Calculated properties

VASP (PBEsol with hybrid band edges) run on Na-doped SnS (10^20 cm⁻³) grown at 700 °C with an anion share of 1 (remark: in holes, at the solubility limit) finished: log₁₀ of the upper limit on doping in cm⁻³ = 20.55
vdW-DF-cx run on LiTi2S4 (P-3m1) finished: mass density = 3.28 g/cm3, energy above the convex hull of competing phases = 14 meV atom⁻¹, density of states at the Fermi level = 0.46 per eV per atom
r²SCAN run on germanium in the (001) face of silicon at +3.5 percent strain with the arsenic chemical potential set to Δμ = −0.32 eV finished: surface energy γ = 0.873 J/m^2, potential for clearing = -0.881 eV, averaged surface stress = 2.00 N/m, distance in Δμ to the closest phase boundary = 0.48 eV
Our DFT code (PBEsol) run on InAs: the InAs(110) surface with 1 O and 2 S added, structure 7373be finished: E − E_initial = -2.00 eV
r²SCAN run on silver rhodium fluoride AgRhF4 (P21/c) finished: E_f = -1.61 eV atom⁻¹
r2SCAN+rVV10 run on Pt2HfAl intermetallic (P63/mmc), (10-12)-oriented surface finished: specific surface energy = 2.34 J/m^2
counterpoise-corrected MP2/CBS with CCSD(T) correction for pairs and strains run on (HF)2(HCl)(HBr)(H2S) finished: average binding energy per monomer (BE/n) = 17.4 kJ mol⁻¹
Our DFT code (r2SCAN) run on P-doped ZnTe (10^18 cm⁻³) grown at 1000 °C with an anion share of 0 finished: log10 p (cm^-3) = 18.00, acceptor energy level = 0.0447 eV, log10 concentration at the solubility limit (at./cm³) = 20.34, supersaturation (μ − μ_sat) = -1.19 eV